First-principles data

1. rock salt GaN with B on 2.08% of the cation sites, stress-free, one quasi-random Ga47BN48 cell: HSE06 on r2SCAN+rVV10 geometries (remark: not checked against measurements) valence band offset relative to the wurtzite phase (anion-aligned) 0.16 eV, conduction band minimum relative to that of the wurtzite phase, anion-aligned -1.10 eV
2. halite-type Al₀.₆₇Sc₀.₃₃N with indium replacing 16.7% of the host cations, fully relaxed Al₂₄Sc₁₆In₈N₄₈ supercell, one special quasi-random structure: HSE06 on r2SCAN+rVV10 geometries (remark: not checked against measurements) valence band offset relative to the wurtzite phase (anion-aligned) 0.83 eV, conduction band minimum relative to that of the wurtzite phase, anion-aligned -0.20 eV
3. layered hexagonal (held flat) AlN, stress-free: HSE06 on r2SCAN+rVV10 geometries (remark: not checked against measurements) valence band offset relative to the wurtzite phase (anion-aligned) 1.19 eV, conduction band minimum relative to that of the wurtzite phase, anion-aligned 0.33 eV
4. zinc blende ZnO with uncompensated vacancies on 6.25% of the O sites, σ = 0, Zn₄₈O₄₅ supercell: HSE06 on r2SCAN+rVV10 geometries (remark: not checked against measurements) valence band offset relative to the wurtzite phase (anion-aligned) 0.21 eV, conduction band minimum relative to that of the wurtzite phase, anion-aligned -0.35 eV
5. cubic zinc-blende GaN with 8.33% of the cations substituted by Lu, fully relaxed Ga₄₄Lu₄N₄₈ supercell, one special quasi-random structure: HSE06 on r2SCAN+rVV10 geometries (remark: not checked against measurements) valence band offset relative to the wurtzite phase (anion-aligned) -0.01 eV, conduction band minimum relative to that of the wurtzite phase, anion-aligned -0.16 eV
6. zb-GaN with 4.17% of the cation sites and 4.17% of the N sites left vacant for charge compensation, σ = 0, Ga₄₆N₄₆ supercell: HSE06 on r2SCAN+rVV10 geometries (remark: not checked against measurements) valence band offset relative to the wurtzite phase (anion-aligned) 0.17 eV, conduction band minimum relative to that of the wurtzite phase, anion-aligned -0.29 eV
7. layered hexagonal (held flat) AlN with Ca on 12.5% of the cation sites and Zr on 12.5% of the cation sites, stress-free, one quasi-random Al36Ca6Zr6N48 cell: HSE06 on r2SCAN+rVV10 geometries (remark: not checked against measurements) valence band offset relative to the wurtzite phase (anion-aligned) 0.39 eV, conduction band minimum relative to that of the wurtzite phase, anion-aligned 0.12 eV
8. cubic zinc-blende Al₀.₇₅Sc₀.₂₅N with Si substituted on 18.8% of the cation sites and 6.25% of the cation sites left vacant for charge compensation, fully relaxed Al₂₄Sc₁₂Si₉N₄₈ supercell, one special quasi-random structure: HSE06 on r2SCAN+rVV10 geometries (remark: not checked against measurements) valence band offset relative to the wurtzite phase (anion-aligned) 0.21 eV, conduction band minimum relative to that of the wurtzite phase, anion-aligned -0.53 eV
9. layered hexagonal polymorph of Al₀.₆₇Sc₀.₃₃N (kept unbuckled) with magnesium on 18.8% of the metal sites and 6.25% of the nitrogen sites vacant for charge balance, fully relaxed Al₂₃Sc₁₆Mg₉N₄₅ supercell, one special quasi-random structure: HSE06 on r2SCAN+rVV10 geometries (remark: not checked against measurements) valence band offset relative to the wurtzite phase (anion-aligned) 0.56 eV, conduction band minimum relative to that of the wurtzite phase, anion-aligned 0.03 eV
10. layered hexagonal (held flat) Ga0.75Sc0.25N with Al on 25% of the cation sites, stress-free, one quasi-random Ga24Sc12Al12N48 cell: HSE06 on r2SCAN+rVV10 geometries (remark: not checked against measurements) valence band offset relative to the wurtzite phase (anion-aligned) 0.98 eV, conduction band minimum relative to that of the wurtzite phase, anion-aligned 0.00 eV
11. rock salt AlN with Zn on 12.5% of the cation sites and Hf on 12.5% of the cation sites, stress-free, one quasi-random Al36Zn6Hf6N48 cell: HSE06 on r2SCAN+rVV10 geometries (remark: not checked against measurements) valence band offset relative to the wurtzite phase (anion-aligned) 0.11 eV, conduction band minimum relative to that of the wurtzite phase, anion-aligned -0.06 eV
12. cubic zinc-blende Al₀.₈₃Sc₀.₁₇N with 16.7% of the cations substituted by Gd, fully relaxed Al₃₂Sc₈Gd₈N₄₈ supercell, one special quasi-random structure: HSE06 on r2SCAN+rVV10 geometries (remark: not checked against measurements; 4f levels left out) valence band offset relative to the wurtzite phase (anion-aligned) -0.06 eV, conduction band minimum relative to that of the wurtzite phase, anion-aligned -0.39 eV